Computed values

[DFT-r2SCAN] Mg3Al4Ir(HPO4)4(PO4)4·8H2O in P1: mass per unit volume = 2.78 g/cm^3, energy relative to competing phases = 47 meV per atom, E_coh per atom = 4.83 eV atom⁻¹